| Compound | Symmetry | Case | lab value | Theory | Remark | IP [eV] |
|---|---|---|---|---|---|---|
| Cs2KNiF6 | Fm-3m | (110) surface, 6.3 Å film | - | WC | - | 4.69 |
| ordered W0.6Mo0.4S1.2Se0.8 | No. 8 | 2D form, 1-layer | - | r²SCAN+rVV10 | - | 5.75 |
| Pb3TeO4I2 | Amm2 | (010) surface, 5.7 Å film | - | HSE06 | - | 6.93 |
| magnesium metatitanate | No. 2 | (100) surface, 10.0 Å thick layer | - | PBEsol | - | 5.62 |
| Li3AlGa2O6 | No. 8 | (010) surface, 9.2 Å thick layer | - | LDA | - | 6.27 |
| ordered Mg0.2Cd0.2Zn0.6Te | - | (010)-oriented film, ≈9-Å-thick layer with the outermost Te substituted by S, indices in the ordered crystal's lattice basis | - | r²SCAN | - | 5.71 |
| Pb3Sn2Se2Te3 | No. 160 | (11-20) surface, 4.4 Å thick layer | - | PBEsol | - | 4.66 |
| Hf2ZrTiS8 | Pm | sheet, 1 layer | - | vdW-DF2 | - | 6.34 |
| ordered InTe0.5Se0.5 | No. 8 | 2D form, 2-layer | - | HISS | doubtful | 5.74 |
| LaAgO | P4/nmm | (100) surface, 10.0 Å film | - | HSE06 | - | 2.31 |
| CaMnOS | No. 36 | (100) surface, 9.4 Å thick layer | - | r²SCAN+rVV10 | not the ground state | 3.93 |
| Y2HfO5 | Cmcm | (001) surface, 16.1 Å film | - | r²SCAN | - | 4.55 |
| Cs2LiCrBr6 | No. 164 | (10-10) surface, 6.4 Å thick layer | - | r²SCAN | - | 5.85 |
| Cd3SSeTe | No. 186 | (10-10) surface, 11.3 Å thick layer | - | r²SCAN | - | 5.47 |
| zinc(II) oxide | No. 87 | (100) surface, 8.2 Å thick layer | ZnO (P63mc): ionisation energy 7.47 eV | r²SCAN | - | 5.74 |
| Cd3Se2Te | No. 43 | (010) surface, 19.8 Å thick layer | - | mTASK | - | 5.80 |
| Sc2Se3 | Fddd | (001) surface, 11.4 Å film | - | N12 | - | 5.05 |
| ordered Cs0.5Li0.5I | No. 71 | (100) surface, 11.7 Å thick layer | - | r²SCAN | - | 5.66 |
| scheelite-type barium tungstate | No. 88 | (001) surface, 6.3 Å thick layer | - | PBEsol | - | 6.78 |
| Cd3S2Te | No. 43 | (010) surface, 6.4 Å thick layer | - | r²SCAN | - | 5.94 |
| Rb2K2CdP2 | No. 166 | (11-20) surface, 5.8 Å thick layer | - | PBEsol | - | 1.99 |
| ordered Rb2S0.5Se0.5 | No. 166 | (11-20) surface, 8.3 Å thick layer | - | TASK | - | 3.16 |
| Ti2Te3 | C2/m | (010) surface, 7.5 Å film | - | PBEsol | - | 4.37 |
| Sr2RuH6 | No. 225 | (110) surface, 10.6 Å thick layer | - | rVV10 | - | 3.96 |
| WMo2SSe5 | No. 8 | 2D form, 1-layer | - | LDA | doubtful | 5.71 |
| Li3AcBi2 | P-3m1 | (11-20) surface, 4.8 Å film | - | HSE06 | - | 3.94 |
| Ba2Se3 | No. 36 | (010) surface, 4.4 Å thick layer | - | HSE06 | - | 5.31 |
| BiSF | No. 62 | 2D form, 1-layer | - | r²SCAN+D3(BJ) | - | 6.22 |
| fluorite-type uranium dinitride | - | (111) surface, 12.1 Å thick layer | - | mTASK | - | 5.10 |
| GaSF | No. 58 | 2D form, 3-layer | - | HISS | - | 9.92 |
| PbCdSn2Te4 | No. 12 | (010) surface, 6.6 Å thick layer | - | HSE06 | - | 4.60 |
| LiAuS2 | No. 12 | (100) surface, 10.1 Å thick layer | - | BLYP | - | 5.65 |